Computed values

Crystal	Space group	Case	Theory	Remark	Result
F_i in a-InGaZnO₄	-	at a site where it rests at charge -1 as a fluoride ion, with F bonded to Ga at 1.90 Å, Zn at 2.07 Å, Fermi level at the conduction band minimum, against ½F2	HISS	a learned potential made the glass; not checked against measurements; one site in one model	defect formation energy E^f[X^q] for q = -1 -3.47 eV
NH₃* + F* → NH₂* + HF* on Mo(110) predosed to 10.7 F per nm²	-	1.12 nm² cell	harmonic transition-state theory on rev-vdW-DF2	this method missed its lab check on clean surfaces' barriers; an adsorbed state may be short-lived; the layer has a lower arrangement that the search missed; the layer rearranges into a higher form than its reference, and a lower one may exist	common logarithm of the rate constant of the back reaction in s⁻¹ per site, at 300 °C and unit coverages 9.8
monoclinic ZrO₂ (P21/c) alloyed with Sr and W at 3.12% and 3.12% of the metal sites, respectively	-	stress-free, one quasi-random Zr30SrWO64 cell	HSE06	not checked against measurements	calculated bandgap energy (counting any defect levels) 3.90 eV
HF-covered MgO(100) (11.4 HF/nm², initially bare)	-	1.41 nm² cell	r2SCAN+rVV10	a rebuilt layer, which a real surface needn't reach; from a provisional projection	ICOHP(H-O), mean for added H bonded to 1 O -9.60 eV; mean H-O bond order (ICOBI) for added H bonded to 1 O 0.79
SnZn₂O₄	P4₁22, #91	point defect La(Zn), on the 4c site with 4 O neighbours at a mean 1.99 Å, with the pure elements as reservoirs	HSE06	a hybrid suits this metal reservoir poorly; not checked against measurements	ΔH_f (E_F = E_VBM + E_g/2) -4.84 eV; thermodynamically stable charge state at E_F = E_VBM + E_g/2 1 e; formation energy at the VBM for charge state +1 -6.51 eV
freestanding (112)-oriented tetragonal Hf₀.₅Zr₀.₅O₂ (P42/nmc) thin film with a thickness of 8 cation layers	-	indexed on a 3.6 × 3.6 × 5.2 Å cell, Hf and Zr in alternate planes, with 1 × (O added as a peroxide) on each face per 37 Å² cell	r2SCAN+rVV10	not checked against measurements	magnitude of the in-plane relative cation–anion displacement in the middle of the slab 0.036 Å; magnitude of the cation off-centring relative to the anions, perpendicular to the surface, at the centre of the film 0.000 Å
In₂Ca₄N	I4₁/amd, #141	r2SCAN structure	r2SCAN + Boltzmann transport with a constant mean free path	this method missed its lab check; so anisotropic that a polycrystal's value can lie far from the mean	295 K ordinary Hall coeff. (low field, B along a, − for electrons, + for holes) 17.8 ×10⁻¹⁰ m³/C; low-field ordinary Hall coefficient R_H at 295 K for B ∥ c 6.82 ×10⁻¹⁰ m³/C; ordinary R_H at 295 K (low-field limit, directional average, negative if electron-like) 14.2 ×10⁻¹⁰ m³/C
CH₂NCH + O → CH₂NC + OH reaction with all species adsorbed on Cu(111)	-	-	r2SCAN+rVV10//rev-vdW-DF2	not checked against measurements	reaction energy E_rxn, non-interacting separate adsorbates -0.49 eV
V₃B₂	P4/mbm, #127	r2SCAN structure	HSE06 + Boltzmann transport with a constant mean free path	not checked against measurements	relative resistivity change in a transverse magnetic field (orbital effect, averaged over three axes, B times mean free path of 100 T nm) 1.3 %; relative resistivity change in a transverse magnetic field (orbital effect, averaged over three axes, B times mean free path of 1000 T nm) 29 %; relative resistivity change from orbital motion in a longitudinal magnetic field, averaged over three axes at Bℓ = 100 T nm 0.33 %; relative resistivity change from orbital motion in a longitudinal magnetic field, averaged over three axes at Bℓ = 1000 T nm 4.7 %
a-In–Ga–Zn–O with cation ratio In:Ga:Zn = 5:1:6	-	O atom (bonded to 2 In and 1 Zn at 1.92 to 2.12 Å), defect-free, quenched sample 3	r2SCAN with semicore states	such values missed their lab check; a learned potential made the glass	¹⁷O C_Q -5.55 MHz
CH₃NCH₂(a) → CH₃NCH(a) + H(a) on NiAl(110)-Al/Ni	-	-	optB88-vdW//rev-vdW-DF2	not checked against measurements	reaction energy E_rxn, non-interacting separate adsorbates -0.01 eV
a shorted capacitor of polar (Pca21) Hf0.5Zr0.5O2 (001) between W(110) electrodes	-	8 cation planes thick, ordered alloy, bcc W strained to fit the film, abrupt single-domain model, polarization counted from cubic fluorite, with 1 O removed for each outermost cation at its top interface	LDA on r2SCAN+rVV10 geometries	not checked against measurements	Φ_Bn(P↑) − Φ_Bn(P↓), averaged over both interfaces -0.67 eV; excess energy of the P↑ state over the P↓ state 0.41 J m-2
alpha-quartz GeO₂	-	point defect V(O), charge +1, spin 1/2, about C1 symmetry, nucleus: O with 2 Ge at 1.74 to 1.76 Å, 1.76 Å from the atom with the most spin	HSE06	this charge is never the stable one	p contribution to the site's PAW-sphere spin magnetisation 0.055 electrons
freestanding (001)-oriented tetragonal ZrO₂ (P42/nmc) thin film with a thickness of 6 cation layers	-	indexed on a 3.6 × 3.6 × 5.2 Å cell, with 1 × (O added as a peroxide) on each face per 26 Å² cell	r2SCAN+rVV10	not checked against measurements; rough	energy of an S = 1 state with respect to the S = 0 state 3.9 eV
third transition state for cleavage of the Si–Ge bond in the SiGe cluster model Si(GeH₃)₂F-GeH₃ by OH⁻ in aqueous solution	-	3 further explicit waters, etchant at 1 mol/L, associative path; at this point: H transfer	B3LYP-D4/C-PCM	-	interatomic distance r(Si-Ge) for the bond to the departing group 4.089 Å; unsigned wavenumber of the imaginary mode 1210 1/cm
clean Ru(0001)	-	reaction Hf(NEtMe)4 → Hf(NEtMe)3* + NEtMe* (Hf(NEtMe)4 = tetrakis(ethylmethylamido)hafnium) at a full inhibitor layer of acetic acid (bound by AcOH → C2H3O2* + ½ H2; 7.6 per nm²), 1.57 nm² cell, gas at 10 Pa	transition-state theory on rev-vdW-DF2//r2SCAN+rVV10	not checked against measurements; a surface atom is drawn up, over an unknown barrier; from a constrained structure, not a true saddle; its electronic state is in doubt; with estimated vibrations	log10 of the forward rate constant from the adsorbed state (s⁻¹) at 250 °C -50.3
CH4 adsorbed on Ir(111)	-	-	r2SCAN+rVV10//rev-vdW-DF2	the same calculation in rev-vdW-DF2 missed its lab check	adsorption energy E_ads (negative = bound) -0.19 eV
SiH₄ on F-passivated α-Al₂O₃(1-102) with 8.2 terminal and 8.2 bridging F per nm²	-	coverage 0.82 per nm², intact	r2SCAN+rVV10	the surface is metastable, as it has a lower form	smallest interatomic distance between non-bonded adsorbate Si and surface F atoms 3.13 Å; largest Si-H bond length change upon adsorption 0.002 Å
hydrogen-terminated Si(001)-2×1 surface with one arsenic atom on the nearest equivalent top-layer site that is not bonded to the reacting site	-	reaction H* + H* → H2(g) (recombinative desorption) at neighbouring atoms of two dimers in one row (Si-H and Si-H), no H on As, 2.36 nm² cell	ωB97M-V//r2SCAN+rVV10	not checked against measurements	net reaction energy to the desorbed, separated products 2.71 eV; ΔE_rxn (adsorbed products, before desorption) 2.65 eV; E_des of the gaseous product 0.06 eV
bare Si(100), with buckled dimers (p(2×2))	-	C atom (in CH3; bonded to 3 H, and to Si of the surface) of reacted AlHMe2 (split into CH4Al (on Si) and CH3 (on Si)), coverage 0.85 per nm²	HSE06 ΔSCF on r2SCAN+rVV10 geometries	not checked against measurements; other products may be lower	core-level C 1s binding-energy shift (relative to C bonded to 3 H and Al in gaseous AlHMe2) -0.81 eV
Si-Br acid hydrolysis of SiH(SiH₃)₂-Br with H₃O⁺ (halogen-etched Si cluster model, aqueous)	-	3 further explicit waters, etchant at 1 mol/L, associative path	ωB97M-V/SMD//B3LYP-D4	this method missed its lab check; probably too high, as the hydronium must stay beside the bond	gas-phase electronic term ΔE‡_gas of the Gibbs energy of activation at 25 °C 90.9 kJ mol⁻¹; implicit solvation contribution to the free energy barrier at 25 °C -100.0 kJ mol⁻¹; vibrational zero-point term in the activation Gibbs energy at T = 25 °C 6.2 kJ mol⁻¹; thermal enthalpy correction to ΔG‡ (excluding ZPE) at 25 °C -5.8 kJ mol⁻¹; entropic contribution (−TΔS‡) to the Gibbs free energy of activation at 25 °C 66.0 kJ mol⁻¹
gas-phase electron–SeOBr collision process yielding the SeO⁺ fragment ion, a neutral Br atom and 2 free electrons	-	-	CCSD(T)//ωB97X-D3(BJ)	not checked against measurements	thermochemical reaction threshold ΔE(0 K) 11.60 eV
O vacancy near the interface of amorphous HfO₂ on monolayer WS₂	-	3.2 Å into the amorphous HfO2 from interface 1, at a site bonded to 3 Hf	TASK	one site in one model; one charge is only metastable; the same calculation in HSE06 missed its lab check	E(+1/0) − E_v, 1L-WS₂ 2.81 eV
Zn replacing Ni at a (110) twin boundary in NiSi (MnP-type)	-	1.47 solute atoms per nm²	r2SCAN + Landauer transport	this method missed its lab check on pure metals' clean boundaries; may not be converged	solute contribution to the specific grain boundary resistance -0.030 fΩ m²; Sharvin-corrected specific resistance 1.14 fΩ m²; mean reflection coefficient for electrons 40.8 %; Landauer conductance per unit area 0.3586 ×10¹⁵ S/m²
displacement of one H₂O from [Ni(H₂O)₆]²⁺(aq) by HO₂⁻(aq) to form [Ni(HO₂)(H₂O)₅]⁺(aq)	-	ligand, in any protonation state: peroxide	ωB97M-V/C-PCM//B3LYP-D4 with no outer waters	the same calculation in ωB97M-V/SMD missed its lab check	log₁₀ K_bind (25 °C) 17.9
gas-phase PtI₂ fragmenting into PtI and atomic iodine	-	-	ωB97M-V//ωB97X-D3(BJ)	not checked against measurements; unsure, as CCSD(T) disagrees; includes a large, rough spin-orbit shift	bond cleavage energy at 0 K 2.15 eV
In₄Pd₂Y₅	Pbam, #55	r2SCAN structure, axes c < a < b	r2SCAN+SOC + Boltzmann transport with a constant mean free path	the same calculation in r2SCAN missed its lab check; a component's sign depends on the scattering that is assumed; so anisotropic that a polycrystal's value can lie far from the mean	295 K ordinary Hall coeff. (low field, B along a, − for electrons, + for holes) -3.55 ×10⁻¹⁰ m³/C; ordinary Hall coefficient R_0 at 295 K in a weak field parallel to b (negative for electron-like carriers) 0.648 ×10⁻¹⁰ m³/C; low-field ordinary Hall coefficient R_H at 295 K for B ∥ c -5.37 ×10⁻¹⁰ m³/C; ordinary R_H at 295 K (low-field limit, directional average, negative if electron-like) -2.76 ×10⁻¹⁰ m³/C
gas-phase dissociative ionization e⁻ + SiEt3 → SiEt2⁺ + C2H5 + 2 e⁻	-	-	B2GP-PLYP-D3(BJ)//ωB97X-D3(BJ)	not checked against measurements	thermochemical reaction threshold ΔE(0 K) 9.98 eV
zinc- and vanadium-codoped wurtzite AlN, with 8.33% and 4.17% of cation sites occupied, respectively	-	stress-free, one quasi-random Al42Zn4V2N48 cell, uniform polarization reversal through the layered hexagonal structure	LDA	not checked against measurements	switching barrier E_b 182.7 meV per formula unit; total energy change on polarization reversal with the dopant configuration frozen 3.7 meV per formula unit; P_s along c (ΔP/2) 135.0 μC cm⁻²
gaseous TiCl2(NMe2)2⁺	-	doublet, cation of: dichlorobis(dimethylamido)titanium	ωB97X-D3(BJ)	-	Hirshfeld charge of the titanium atom 0.52 e; charge on each chlorine atom by Hirshfeld partitioning -0.09 e; lowest charge on any dimethylamino ligand from Hirshfeld population analysis 0.25 e; most positive Hirshfeld partial charge on a single N(CH3)2 ligand 0.40 e; Hirshfeld ρ_s(Ti) -0.21; Hirshfeld spin population ρ_spin of each Cl 0.01
Zr	P6₃/mmc, #194	vacancy-assisted silicon migration, on Zr's site, paired with a vacancy of Zr	RPBE on r2SCAN geometries	the same calculation in r2SCAN missed its lab check on differences between solutes	activation energy for diffusion including vacancy formation, thermal equilibrium vacancies 3.06 eV; activation energy of diffusion at a fixed vacancy concentration 1.01 eV
α-cristobalite SiO2(101) with 4.9 single silanols per nm²	-	I atom (in HHfI2S; bonded to Hf; one of 2 alike) of the adsorbed product of the step O-HfI3* + H2S → O-HfI2(SH)* + HI (earlier: HfI4 binds at O-H and loses I as HI), coverage 0.61 per nm²	r2SCAN ΔSCF on r2SCAN+rVV10 geometries	its lab check passed, but had no case like this; the product may have lower forms	I 3d5/2 BE (vs. E_vac of the adsorbate-free surface, one-point calibration to experiment) 625.19 eV